Calculated properties

Cs$_{2}$CaCdI$_{6}$ [P$\bar{3}$m1, No. 164], (10$\bar{1}$0) surface, thickness t = 14.3 Å | r²SCAN+D4 | ionization energy: 5.72 eV